HSE06 hybrid DFT run on Lu2 Nb1 Se8 Ta1 (space group C2) finished: energy of mixing from LuNbSe4 and LuTaSe4 in the C2/c structure = -0.132 meV/atom